Zr12MnNiTe4 (space group P-62m) by PBE => density 7.434 g/cm³, mean NN distance 2.812 Å, unit-cell parameter a 7.811 Å, c 7.265 Å, mean nearest-neighbour (NN) distance of manganese for a coordination number of 6 2.583 Å, mean nearest-neighbour (NN) distance of nickel for a coordination number of 6 2.640 Å
lanthanum yttriate (LaYO3) (space group P3m1, no. 156), (11-20) face, 3.8 Å film by PBE => electron affinity (EA) 1.6 eV
Ga1 In1 Sb2 (space group Cm, no. 8), neutral In-site vacancy (10-fold site), 32-atom cell by PBEsol => density of states N(E) averaged over approximately E_F ± 0.4 eV 0.425 states/eV per atom
zinc-blende titanium(IV) carbide (110) (space group F-43m, no. 216), 14.9 Å film by LAK => electron affinity (EA) 3.3 eV
In2AlP2As (space group I-4m2) by PET-OMat-S (machine-learned potential) => Γ-point frequency of the computational cell's topmost phonon branch 385.8 cm^-1
indium monophosphide (InP), (110) face, 18.7 Å film by PBE+D4 (remark: doubtful: it includes the strain energy of another functional's geometry) => surface formation energy 0.8 J/m²; vs observed: surface energy 0.86 J/m² (single crystal, (110) face, indentation bend fracture)
HP3-silicon(IV) sulfide (110), 6.0 Å film by PBE+D3(BJ) => ionization potential (IP) 6.7 eV
C1 N2 Nb2 Ta4 (space group P1, no. 1) by RPBE => density of states N(E) averaged over approximately E_F ± 0.4 eV 0.324 states/eV per atom
Mg2Cd2SeTe3 (space group C2), Ga substituting for Cd, 1 in 8 by PBEsol => computed maximum bandgap in the neighbourhood of the Fermi energy 1.043 eV, computed HOMO-LUMO gap 0.000 eV
O3-type sodium thiochromite by mBJ => computed maximum bandgap in the neighbourhood of the Fermi energy 2.223 eV, computed HOMO-LUMO gap 2.223 eV
Fe2 Ta1 (space group P63/mmc, no. 194), Nb substituting for Ta, 1 in 12 by PBE => unit-cell parameter a 4.787 Å, c 7.848 Å, average bond length at the dopant site (16 nearest neighbors) 2.842 Å, relative change in mean atomic volume 0.070 %
O6 Si1 Sn1 Zn2 (space group R3, no. 146) by r2SCAN => computed E_g 2.5 eV